Compound  Space group  System  Functional  Remark  Result
Co₂GaGe  Fm-3m  neutral V_Ge, cell size N_atoms = 32  BEEF-vdW  -  density of states within about 0.4 eV of the Fermi level 0.579 states/eV per atom; spin polarisation near the Fermi level 22.79 %; largest spin moment on one atom 0.516 μB
YSc₅SiSe₃S₂  Cm  -  DFT (PBEsol)  -  density of states within about 0.4 eV of the Fermi level 0.435 states/eV per atom
La₆Bi₂AsTe₃  P-1  Ge_Bi, 1-in-6 replacement  DFT (PBEsol)  -  density of states within about 0.4 eV of the Fermi level 0.434 states/eV per atom
Ti₂Nb₂Mo₂CoCu  P-4m2  -  r2SCAN meta-GGA  -  density of states within about 0.4 eV of the Fermi level 0.705 states/eV per atom; spin polarisation near the Fermi level 12.17 %; largest spin moment on one atom 1.333 μB
Sr₈BiSb₅  I-4  neutral Oᵢ, cell size N_atoms = 28  DFT (PBEsol)  -  density of states within about 0.4 eV of the Fermi level 0.542 states/eV per atom
Zr4TiN5  I4/m  neutral N interstitial, 30-atom cell  r2SCAN+SOC  -  density of states within about 0.4 eV of the Fermi level 0.333 states/eV per atom
Au₇AgIn₆Sn₂  Pmm2  neutral Ag_Sn (next to 2 Ag and 5 Au), cell size N_atoms = 32  DFT (PBEsol)  -  density of states within about 0.4 eV of the Fermi level 0.319 states/eV per atom
YbZn₂As₂  P-3m1  neutral V_Yb, cell size N_atoms = 30  HSE06 hybrid DFT  doubtful  density of states within about 0.4 eV of the Fermi level 0.356 states/eV per atom